First-principles data

H/Si(100)-(2×1) at 1 ML coverage (one H on each dimerized Si), band of the antisymmetric C-H stretch of CH3 bonded to O (6 modes per cell) at the reacting site after the step Si-H* + Hf(OMe)4 → Si-Hf(OMe)3* + MeOH, 1.2 nm² cell by GGA-PBEsol (remark: not checked against measurements; the product may have lower forms) -> out-of-plane IR intensity per cell 45 km/mol
α-cristobalite SiO$_{2}$(101) surface with 4.9 single silanol groups per nm², band of the Si-O stretch of OH bonded to Hf and Si (one mode per cell) at the reacting site after the step O-HfI3* + H2O → O-HfI2(OH)* + HI (earlier: HfI4 binds at O-H and loses I as HI), 1.6 nm² cell by GGA-PBEsol (remark: not checked against measurements; the product may have lower forms; less sure, as it couples to atoms that were held) -> out-of-plane IR intensity per cell 40 km/mol